Computed values

GaAl7O12 (R-3, No. 148), (01-12) facet, terminated by half a layer of O, with 4 O and 4 Al beneath by r2SCAN => surface energy 2.35 J/m²
BaPd2O3 (I4_1/amd, No. 141), (001) facet, terminated by half a layer of Pd, with BaO3 beneath by r2SCAN => surface energy 1.53 J/m²